crystal; space group; case; functional; remark; result
ordered ZrS0.5Se1.5; C2, no. 5; -; MACE-MPA-0 (machine-learned potential); -; lowest zone-center optical phonon frequency (negative if imaginary) 28.68 1/cm
SnGe2S3; P-3m1, no. 164; -; PET-MAD-S 1.6 (machine-learned potential); -; lowest zone-center optical phonon frequency (negative if imaginary) -120.3 1/cm
Nb2TaC3; Immm, no. 71; -; PET-MAD-S 1.6 (machine-learned potential); -; lowest zone-center optical phonon frequency (negative if imaginary) 57.11 1/cm
CGeSi14; P-4m2, no. 115; -; PET-OMat-S (machine-learned potential); -; lowest zone-center optical phonon frequency (negative if imaginary) 107.7 1/cm
tin monoxide; Pmn21, no. 31; -2% biaxial strain in the (010) plane; rVV10; -; lowest zone-center optical phonon frequency (negative if imaginary) 93.35 1/cm
4H-SiC; P63mc; -; PBEsol; -; lowest zone-center optical phonon frequency (negative if imaginary) 187.9 1/cm
ilmenite magnesium metastannate; -; -; PBE; -; "lowest zone-center optical phonon frequency (negative if imaginary) 148.7 1/cm; one-third of the trace of the high-frequency dielectric tensor 3.893; directionally averaged long-wavelength refractive index 1.973"
K2AgTlF6; Fm-3m; -; PET-OMat-S+D3(BJ) (machine-learned potential); -; lowest zone-center optical phonon frequency (negative if imaginary) -100.4 1/cm
1T-hafnium diselenide; -; -; LDA; -; lowest zone-center optical phonon frequency (negative if imaginary) 95.80 1/cm
K3BaSe2I; P4/mmm; -; PET-OMat-S (machine-learned potential); -; lowest zone-center optical phonon frequency (negative if imaginary) -28.81 1/cm
NbWTi2O8; P2/m; -; PET-OMAD-S (machine-learned potential); -; lowest zone-center optical phonon frequency (negative if imaginary) 89.34 1/cm
SnCuAuSb; P3m1, no. 156; -; PET-MAD-S 1.6 (machine-learned potential); -; lowest zone-center optical phonon frequency (negative if imaginary) 70.56 1/cm
ordered GaTe0.5Se0.5; P3m1, no. 156; -; PET-OMAD-S+D3(BJ) (machine-learned potential); -; lowest zone-center optical phonon frequency (negative if imaginary) 25.43 1/cm
alpha-VNaO2; -; +3% biaxial strain in the (001) plane, other dimensions held; PBEsol; not the ground state; lowest zone-center optical phonon frequency (negative if imaginary) 165.8 1/cm
SnGaCaH; P3m1, no. 156; -; r2SCAN; -; lowest zone-center optical phonon frequency (negative if imaginary) 126.3 1/cm
stannite copper cadmium tin selenide; I-42m, no. 121; -1.6% biaxial strain in the (001) plane; PET-OMAD-S (machine-learned potential); -; lowest zone-center optical phonon frequency (negative if imaginary) 45.11 1/cm
Al4SbP3; P-43m; +2% uniaxial strain along [001], other dimensions held; AM05; -; lowest zone-center optical phonon frequency (negative if imaginary) 100.5 1/cm
CuAu-ordered CuInTe2; P-4m2; -; revPBE; -; lowest zone-center optical phonon frequency (negative if imaginary) 46.80 1/cm
wurtzite ZnTe; P63mc; -; revPBE+D3(BJ); -; lowest zone-center optical phonon frequency (negative if imaginary) 32.46 1/cm
In2Lu3As5; C2/m, no. 12; -; SevenNet-l3i5 (machine-learned potential); -; lowest zone-center optical phonon frequency (negative if imaginary) 43.03 1/cm
AgPdMg2; P4/mmm, no. 123; +3.6% biaxial strain in the (110) plane, other dimensions held; PBE; -; lowest zone-center optical phonon frequency (negative if imaginary) 75.42 1/cm
Mg4SnGe; P4/mmm; -; PBE; -; lowest zone-center optical phonon frequency (negative if imaginary) 85.93 1/cm
SnAg2Au; Fm-3m, no. 225; -; PBEsol; -; lowest zone-center optical phonon frequency (negative if imaginary) 84.22 1/cm
CuGaBS4; I-4; -; MACE-MPA-0 (machine-learned potential); -; lowest zone-center optical phonon frequency (negative if imaginary) 97.36 1/cm